Computed values

Task: estimate the DFT (PBE) result for Co3CdN (Pm-3m, no. 221) (no spin) (remark: doubtful: it includes the strain energy of another functional's geometry).
Answer: relative energy (reference: run with ferromagnetic initial moments) 67.67 meV per Co atom

Task: estimate the LDA (VWN) result for WCoGe (P-62m, no. 189) (spins alternating (0001) planes) (remark: doubtful: it includes the strain energy of another functional's geometry).
Answer: relative energy (reference: run with ferromagnetic initial moments) -16.31 meV per Co atom

Task: estimate the BLYP result for CoAg2Al3 (P3m1, no. 156) (spins alternating (0001) planes) (remark: doubtful: it includes the strain energy of another functional's geometry).
Answer: relative energy (reference: run with ferromagnetic initial moments) 30.54 meV per Co atom

Task: estimate the DFT (PBEsol) result for Cs2CoSiO4 (Cmc2_1, no. 36) (no spin).
Answer: relative energy (reference: run with ferromagnetic initial moments) 1440 meV per Co atom

Q: What does DFT (PBEsol) give for Co3Pd (Imm2) (spins alternating (100) planes) (remark: doubtful: it includes the strain energy of another functional's geometry)?
A: The relative energy (reference: run with ferromagnetic initial moments) is 277.8 meV per Co atom.

Task: estimate the DFT (PBE) result for Co3Sn2S2 (R-3m, no. 166) (no spin) (remark: doubtful: it includes the strain energy of another functional's geometry).
Answer: relative energy (reference: run with ferromagnetic initial moments) 22.38 meV per Co atom

Task: estimate the PW91+U result for SrCo2O3 (Cmmm) (spins alternating (001) planes) (remark: doubtful: it includes the strain energy of another functional's geometry).
Answer: relative energy (reference: run with ferromagnetic initial moments) 149.8 meV per Co atom

Task: estimate the WC result for CoPt (P6_3/mmc, no. 194) (no spin) (remark: doubtful: it includes the strain energy of another functional's geometry).
Answer: relative energy (reference: run with ferromagnetic initial moments) 362.3 meV per Co atom

Task: estimate the DFT (PBEsol) result for CoSnS3 (R3c) (no spin) (remark: doubtful: it includes the strain energy of another functional's geometry).
Answer: relative energy (reference: run with ferromagnetic initial moments) -12.81 meV per Co atom

Q: What does MS2 give for beta-Co (no spin) (remark: doubtful: it includes the strain energy of another functional's geometry)?
A: The relative energy (reference: run with ferromagnetic initial moments) is 374.0 meV per Co atom.

Q: What does DFT (LDA) give for GeCo (Pm-3m) (spins alternating (111) planes) (remark: doubtful: it includes the strain energy of another functional's geometry)?
A: The relative energy (reference: run with ferromagnetic initial moments) is 26.41 meV per Co atom.

Q: What does WC give for CoPd (P3m1, no. 156) (no spin) (remark: doubtful: it includes the strain energy of another functional's geometry)?
A: The relative energy (reference: run with ferromagnetic initial moments) is 318.8 meV per Co atom.

Task: estimate the rSCAN result for Cs3CoBr5 (I4/mcm) (spins alternating (101) planes) (remark: doubtful: it includes the strain energy of another functional's geometry).
Answer: relative energy (reference: run with ferromagnetic initial moments) 0.05 meV per Co atom

Q: What does DFT (PBE) give for Cd3CoSe2S2 (Amm2, no. 38) (no spin)?
A: The relative energy (reference: run with ferromagnetic initial moments) is 619.8 meV per Co atom.

Q: What does DFT (r2SCAN) give for Co2Si (Fm-3m, no. 225) (spins alternating (111) planes) (remark: doubtful: it includes the strain energy of another functional's geometry)?
A: The relative energy (reference: run with ferromagnetic initial moments) is 3.18 meV per Co atom.

Q: What does DFT (LDA) give for TaWCo4 (F-43m, no. 216) (no spin) (remark: doubtful: it includes the strain energy of another functional's geometry)?
A: The relative energy (reference: run with ferromagnetic initial moments) is -2.45 meV per Co atom.

Task: estimate the LDA+U result for LiCdCoF6 (P-31c, no. 163) (spins alternating (0001) planes) (remark: doubtful: it includes the strain energy of another functional's geometry).
Answer: relative energy (reference: run with ferromagnetic initial moments) -3.19 meV per Co atom

Task: estimate the DFT (LDA) result for ThCr2Si2-type BaCo2As2 (spins alternating (001) planes) (remark: doubtful: it includes the strain energy of another functional's geometry).
Answer: relative energy (reference: run with ferromagnetic initial moments) 1.62 meV per Co atom

Task: estimate the DFT (LDA) result for Co2ZrSnH6 (Amm2, no. 38) (no spin) (remark: doubtful: it includes the strain energy of another functional's geometry).
Answer: relative energy (reference: run with ferromagnetic initial moments) -2.27 meV per Co atom

Task: estimate the LDA+U result for CdI2-type CoBr2 (no spin) (remark: doubtful: the run may have ended in a false, metastable or unconverged electronic or spin state).
Answer: relative energy (reference: run with ferromagnetic initial moments) 289.9 meV per Co atom

Task: estimate the DFT (PBEsol) result for Hf2Co12P7 (P-6, no. 174) (no spin).
Answer: relative energy (reference: run with ferromagnetic initial moments) 10.90 meV per Co atom